With LDA, we obtain for Be5CoO6 [Cm] (remark: not the ground state) a formation energy from the elements of -2.60 eV per atom.